Within HSE06 on r²SCAN geometries, an O atom (bonded to 3 In and 1 Zn; 2.41 Å from the defect) at interstitial H (charge +1; as a hydroxyl; nearest metals In at 2.6 Å, In at 2.6 Å, Zn at 2.7 Å, Zn at 2.8 Å and Zn at 3.0 Å) in amorphous oxide of In and Zn in the atomic ratio 2:1 (remark: such values missed their lab check; a learned potential made the glass; includes a lasting rearrangement of the glass) is found to have a nuclear quadrupole coupling constant C_Q of ¹⁷O of -1.90 MHz. An O atom (bonded to 1 In, 1 Ga and 1 Zn at 1.80 to 2.11 Å) in amorphous mixed oxide of indium, gallium and zinc in the atomic proportions 5:1:6 (quenched, defect-free, sample ID 4) was studied in LAK on r²SCAN geometries (remark: such values missed their lab check; a learned potential made the glass), where its nuclear quadrupole coupling constant C_Q of ¹⁷O equals 3.87 MHz. An O atom (bonded to 2 In and 1 Ga; 2.92 Å from the defect) at interstitial H (charge -1; as H on metal; nearest metals Ga at 1.6 Å, Zn at 2.0 Å, Ga at 2.7 Å, Ga at 2.8 Å and Zn at 3.0 Å) in a-InGaZnO₄ (cooling rate 3 K/ps) was studied in LAK on r²SCAN geometries (remark: such values missed their lab check; a learned potential made the glass; usually not the lowest form at this charge), where its nuclear quadrupole coupling constant C_Q of ¹⁷O equals 4.89 MHz. Within LAK on r²SCAN geometries, an O atom (bonded to 4 In; 2.46 Å from the defect) at an O vacancy holding two H (charge 0; as two H on metals; the missing O was bonded to 3 In; nearest metals In at 1.9 Å, In at 2.2 Å, In at 2.3 Å, Zn at 2.9 Å and Zn at 3.2 Å) in amorphous mixed oxide of indium, gallium and zinc in the atomic proportions 4:2:3 (remark: such values missed their lab check; a learned potential made the glass) is found to have a nuclear quadrupole coupling constant C_Q of ¹⁷O of 3.09 MHz.